With harmonic transition-state theory on r2SCAN+rVV10//rev-vdW-DF2, we obtain for the reaction RhCp(CO)2* → Rh(cyclo[CCHCHCHCH])(CO)2* + H* on Rh(211) (remark: the same calculation in rev-vdW-DF2 missed its lab check on barriers; a bond is so stretched that an adsorbate may be little more than its pieces; the barrier may be too low, as DFT didn't follow the whole path; it probably has a faster way to split; the slab's lower magnetic state isn't used) a base-10 logarithm of the forward reaction rate constant in s⁻¹ at 200 °C of 8.4, a base-10 logarithm of the forward reaction rate constant in s⁻¹ at 300 °C of 9.2 and a base-10 logarithm of the forward reaction rate constant in s⁻¹ at 400 °C of 9.8.
Calculations on the reaction MoOCl4* → MoCl4* + O* on Mo(321) with harmonic transition-state theory on RPBE//rev-vdW-DF2 (remark: it probably has a faster way to split; only an estimate, as no saddle converged; further bonds break past the saddle) yield a base-10 logarithm of the forward reaction rate constant in s⁻¹ at 200 °C of 10.7, a base-10 logarithm of the forward reaction rate constant in s⁻¹ at 300 °C of 11.0, a base-10 logarithm of the forward reaction rate constant in s⁻¹ at 400 °C of 11.2, a log10(k_rev/s⁻¹) at 300 °C, per site at unit coverages of 4.8 and a log10 of the reactive sticking probability at 300 °C of 0.0.
With harmonic transition-state theory on r2SCAN+rVV10//rev-vdW-DF2, we obtain for the reaction Ru(C2H5)Cp(CO)* → Ru(C2H5)(Cp)* + CO* on Ru(0001) (remark: the same calculation in rev-vdW-DF2 missed its lab check on barriers) a base-10 logarithm of the forward reaction rate constant in s⁻¹ at 200 °C of 11.3, a base-10 logarithm of the forward reaction rate constant in s⁻¹ at 300 °C of 11.7, a base-10 logarithm of the forward reaction rate constant in s⁻¹ at 400 °C of 12.0 and a log10(k_rev/s⁻¹) at 300 °C, per site at unit coverages of 9.1.
With harmonic transition-state theory on r2SCAN+rVV10//rev-vdW-DF2, we obtain for decomposition of surface-bound Ir(CF₃C(O)CC(CF₃)O) to adsorbed Ir and adsorbed CF₃C(O)CC(CF₃)O on iridium (111) (remark: the same calculation in rev-vdW-DF2 missed its lab check on barriers) a base-10 logarithm of the forward reaction rate constant in s⁻¹ at 200 °C of 1.6, a base-10 logarithm of the forward reaction rate constant in s⁻¹ at 300 °C of 3.6, a base-10 logarithm of the forward reaction rate constant in s⁻¹ at 400 °C of 5.1 and a log10(k_rev/s⁻¹) at 300 °C, per site at unit coverages of 7.6.